First-principles data

DFT (r2SCAN) gives RbKSrWO$_5$ [C2/m] a volume of 17 Å³/atom.
r²SCAN+U gives MnCr2SbO8 [Imm2] a density of 5.62 g/cm³ and an energy above competing phases of 13 meV/atom.
r²SCAN+U predicts that Cr5O8 [P-1] has a largest atomic moment of 2.31 μB, a magnetisation of 0.00 T, a size of the spin polarisation at Fermi level of 0.0 % and a lead of parallel spins over the best other order of -11 meV per magnetic atom.
r²SCAN+rVV10 gives Th$_2$OsCl$_2$ [P$\bar{3}$m1] a density of 8.65 g/cm³, a cohesive energy of 6.28 eV/atom and a states at Fermi level of 0.233 per eV per atom.
DFT (r2SCAN) gives RbBa$_2$Ta$_3$O$_{10}$ [Amm2] a volume of 14 Å³/atom.
r²SCAN+rVV10 predicts that Na$_2$GdBiTe$_4$ [Cccm] has a largest atomic moment of 7.03 μB, a magnetisation of 0.00 T and a lead of parallel spins over the best other order of -4.1 meV per magnetic atom.
DFT (r2SCAN) gives Cu$_3$SbSe$_3$ [R$\bar{3}$] a density of 6.08 g/cm³, an energy above competing phases of 72 meV/atom and a cohesive energy of 3.26 eV/atom.
DFT (PBE) gives YF$_3$ [Pm$\bar{3}$m] a density of 2.88 g/cm³ and a cohesive energy of 6.03 eV/atom. In the lab, YF3 (Pnma) shows a density of 5.07 g/cm³ and a cohesive energy of 6.14 eV per atom (heats of formation).
hybrid DFT (HSE06) predicts that Zn$_2$TeCl$_2$ [I$\bar{4}$m2] has a calculated least direct gap of 2.63 eV.
a study of an altermagnet's splitting in HSE06 (with r²SCAN+U's k-mesh correction) gives TiRuO$_4$ [I4$_1$/a] (remark: from a coarse k-mesh) a mean altermagnetic splitting in HSE06 of 0.126 eV.
r²SCAN+rVV10 predicts that KVMoO6 [P21] has a density of 3.87 g/cm³, an energy above competing phases of 2 meV/atom and a cohesive energy of 5.59 eV/atom.
hybrid DFT (HSE06) gives LuWO$_4$Cl [P$\bar{1}$] a calculated least direct gap of 5.05 eV.
r²SCAN+rVV10 predicts that SrPbMnO$_4$ [I4mm] has a formation energy of -2.2 eV/atom.
PBE+U gives bunsenite (NiO) a net magnetic moment of 0.0 μB/atom.
hybrid DFT (HSE06) predicts that CsAcNb2O7 [P4/mmm] has a calculated least direct gap of 3.37 eV, a density of 6.21 g/cm³ and an energy above competing phases of -3 meV/atom.
G0W0 with spin-orbit coupling gives LuOF [R-3m] a calculated band gap of 7.0 eV.